## IGZO in #160, aluminum interstitial defect ($\mathrm{Al_{i}}$), ordered model, charge +3, no free-carrier scattering, 1e20 defects/cm³
HSE06 (partly with r²SCAN force constants) + T-matrix and Boltzmann transport results
remark: the same calculation in r2SCAN missed its lab check on dopants that give free carriers; the defect's scattering is probably a little low; the real, disordered material conducts heat much less well
mean phonon-defect scattering rate from the force-constant change alone (0.5 THz): 0.13 ns⁻¹
mean phonon-defect scattering rate from the force-constant change alone (1 THz): 2.6 ns⁻¹
mean phonon-defect scattering rate from the force-constant change alone (1.5 THz): 66 ns⁻¹
mean phonon-defect scattering rate from the force-constant change alone (2 THz): 95 ns⁻¹
mean phonon-defect scattering rate from the force-constant change alone (3 THz): 110 ns⁻¹
mean phonon-defect scattering rate from the force-constant change alone (4 THz): 150 ns⁻¹